Computed values

| Formula | Symmetry | Case | Theory | Remark | Result |
|---|---|---|---|---|---|
| GaS2 | P-1 | - | rVV10 | doubtful: it relaxed to a cell whose proportions differ from the given one's by over 8% | conduction-band effective mass 0.37 m_e |
| Pd5NbMg4 | P4/mmm | neutral v_Pd (site 2 of 3), 40-atom cell, from the pure elements | rMS-RPBEl | doubtful: it includes the strain energy of another functional's geometry | defect formation enthalpy ΔH_f 2.40 eV |
| PtY3Mg3Si2 | P-62m | - | GGA-PBEsol | - | volume per atom 20.8 Å³ per atom |
| Nb2Y2C3 | P-1 | neutral N_i, 35-atom cell, from the pure elements | PET-MAD-S 1.6 (machine-learned potential) | - | defect formation enthalpy ΔH_f -2.89 eV |
| La6As2P3S | C2/m | neutral As vacancy, 36-atom cell | r2SCAN meta-GGA | - | average outward relaxation of the first-neighbor shell around the defect 0.061 Å; maximum displacement of a host atom from its unrelaxed position 0.070 Å |
| Ti3HfCN3 | Amm2 | neutral C interstitial, 32-atom cell | DFT-LDA | - | D(E) averaged from about 0.4 eV below to about 0.4 eV above E_F 0.348 states/eV per atom |
| Sc2S3 | P-3m1 | atomically thin sheet, 1 layer | r2SCAN+D3(BJ) | - | energy of cleavage 0.30 J/m2 |
| PdTiSi | Pnma | (001) slab, 11.0 Å film | HSE06 hybrid DFT | - | calculated VBM–CBM gap 0.00 eV |
| Al2Zn3O6 | R3m | neutral Al_i, 44-atom cell | GGA-PBEsol | doubtful | total magnetization of the cell 0.125 Bohr magnetons; largest on-site spin moment 0.012 Bohr magnetons |
| ordered Sn0.75Ge0.25O2 | Cm | neutral v_Sn (site 2 of 3), 36-atom cell | GGA-PBEsol | - | total magnetization of the cell 4 Bohr magnetons; largest on-site spin moment 0.587 Bohr magnetons |
| TiSe | P-6m2 | Te_Se, 1 in 18 | r2SCAN meta-GGA | - | a 3.434 Å; cell length c 3.396 Å; mean dopant-site bond length (CN = 6) 2.691 Å; relative change in volume per atom 1.397 % |
| Ni4PtFe4Mn | P4mm | (110) slab, 3.6 Å film | r2SCAN meta-GGA | - | vacuum work function 4.57 eV |
| ordered In0.125Ga0.875Sb | Fmm2 | - | r2SCAN meta-GGA | - | formation energy per atom -0.23 eV atom⁻¹ |
| BiSbSe2Te | R3m | Ti_Sb, 14.3% Ti | r2SCAN+D3(BJ) | - | a 4.158 Å; cell length c 29.60 Å; mean dopant-site bond length (CN = 6) 2.758 Å; relative change in volume per atom -0.773 % |
| TiHf5N6 | R32 | Zr_Hf (site 1 of 2), 1 in 20 | GGA-PBEsol | - | D(E) averaged from about 0.4 eV below to about 0.4 eV above E_F 0.276 states/eV per atom |
| WSnS4 | P1 | - | HSEsol | - | calculated VBM–CBM gap 0.00 eV |